Computed values

[transition-state theory on r2SCAN+rVV10] a-SiO2 with a surface OH coverage of 4.1 per nm², reaction [C2H3O2]* + Ti(NMe2)4 → NMe2* + [C2H3O2]Ti(NMe2)3 (Ti(NMe2)4 = tetrakis(dimethylamido)titanium) at a full inhibitor layer of acetic acid (bound by AcOH + OH* → C2H3O2* + H2O; 3.4 per nm²), less one molecule per cell,, A = 1.45 nm², P = 10 Pa (remark: not checked against measurements; an unconfirmed saddle; one patch of a glass that a learned potential made; the separated products may be too high; the slab has a lower form; with estimated vibrations): log10 of the net rate per site in s⁻¹, ignoring competing reactions (150 °C) = -6.5, log10 of the net rate per site in s⁻¹, ignoring competing reactions (250 °C) = -6.5, log10 of the net rate per site in s⁻¹, ignoring competing reactions (350 °C) = -6.5
[transition-state theory on optB88-vdW//r2SCAN+rVV10] a-Al2O3 with a surface OH coverage of 7.2 per nm², reaction O-[C4H12NSi]* + MoCp2H2 → O-MoH(C5H5)2* + [C4H12NSi]H (MoCp2H2 = bis(cyclopentadienyl)dihydridomolybdenum) at a full inhibitor layer of bis(dimethylamino)dimethylsilane (bound by SiMe2(NMe2)2 + H* → SiC4H12N* + C2H7N; 1.8 per nm²), A = 1.11 nm², P = 10 Pa (remark: not checked against measurements; from a constrained structure, not a true saddle; one patch of a glass that a learned potential made; the separated products may be too high; the slab has a lower form; the true top may be higher; with estimated vibrations): log10 of the net rate per site in s⁻¹, ignoring competing reactions (150 °C) = -27.3, log10 of the net rate per site in s⁻¹, ignoring competing reactions (250 °C) = -22.2, log10 of the net rate per site in s⁻¹, ignoring competing reactions (350 °C) = -18.8